Simulation summary

Task: estimate the HSE06 result for W on Ga's site in zinc-blende GaAs (F-43m) (charge 0, spin 1/2, about D2d symmetry, nucleus: W with 4 As at 2.45 Å, part of the defect and with the most spin) (remark: transition-metal guests' couplings missed their lab check; the ground state is unsure; much of the isotropic part may be the PAW potential's error; the PAW potential made test molecules' isotropic parts too large; the orbital term is left out, and may be large; the isotropic part lacks core polarization; in a test radical the isotropic part was over 25% off the all-electron value).
Answer: isotropic hyperfine parameter a for ¹⁸³W -51.3 MHz